Calculated properties

## Rb2Pb2O3 (I213)
r²SCAN+rVV10 results
crystal density: 6.48 g/cc
E_compound − E_competing phases: -57 meV/atom
cohesion energy: 3.77 eV atom⁻¹

## Pd(AsF6)2 (P-1), (01-1) surface
r²SCAN+rVV10 results
surface formation energy: 0.28 J/m²